Crystal & System & Method & Remark & Shortest bond length Mg-O [Å] & Longest bond length Mg-O [Å] & Bond length Mg-O (to the adsorbate) [Å] \\
\hline
MgO(100) (clean surface) & surface Mg atom (bonded to 5 O, and to O of the adsorbate; 0.1 Å above the adsorbate-free surface's top heavy atom; one of 2 alike) beside reacted hexafluoroacetylacetone (enol) (split into C5HF6O2 (on Mg) and H (on O)), surface coverage 0.71 nm⁻² & r2SCAN+rVV10 & other products may be lower & 2.02 & 2.20 & 2.24 \\